[r2SCAN] RaSbO2Cl (Cmcm, #63): Sb–O nearest-neighbor distance = 2.08 angstrom, Ra–O nearest-neighbor distance = 2.82 angstrom, Ra–Cl nearest-neighbor distance = 3.24 angstrom